[PBEsol] ScGa3N4 (scandium gallium nitride) (P-43m): volume = 12.1 Å³ per atom
[PBEsol] AlGaIn6O8Pt (F-43m) (remark: doubtful): mean electronic relative permittivity = 7.339, long-wavelength refractive index (mean over directions) = 2.709
[r2SCAN] scheelite-type scandium orthovanadate (I41/a), Zn replacing Sc (Zn_{Sc}), 1 in 10: net spin moment of the cell = 0.998 μB, largest spin moment on one atom = 0.041 μB
[HISS] Y2PtAs2, (11-20) film, about 8 Å thick (on the ordered crystal's own axes), with Ag for the outermost Pt: computed band gap = 0.00 eV
[HSE06] Ca-Mg-Rh compound Ca2MgRh2 (P4/mbm): computed band gap = 0.00 eV
[r2SCAN] Ni-Au-Zn compound Ni2AuZn (P4/mmm), neutral Ni vacancy (V_{Ni}), 32-atom cell: density of states within about 0.4 eV of the Fermi level = 0.740 states/eV per atom, spin polarisation near the Fermi level = -53.79 %, net spin moment of the cell = 5.359 μB, largest spin moment on one atom = 0.620 μB
[MACE-MPA-0 (machine-learned potential)] Fe6PdPt3Ni4 (P1): energy of formation = -0.10 eV per atom
[HSE12] La2PtN2 (lanthanum platinum nitride) (I4/mmm): computed widest gap near the Fermi level = 0.437 eV, computed gap between filled and empty levels = 0.437 eV